- Si2GeO6 [C2]: DFT-PBE energy of mixing from SiO2 and GeO2 in the P3221 structure 11.98 meV/atom